First-principles data

Q: What does DFT-HSE06 give for monoclinic Sn2CdMgPb2Se6 (C2, No. 5)?
A: The min. Se–1NN distance is 2.759 Å and the longest Se bond length in the first coordination shell is 3.186 Å.

Task: estimate the DFT-r2SCAN result for La8Pt2Se2TeS3 (C2/m).
Answer: min. Se–1NN distance 3.023 Å and longest Se bond length in the first coordination shell 3.089 Å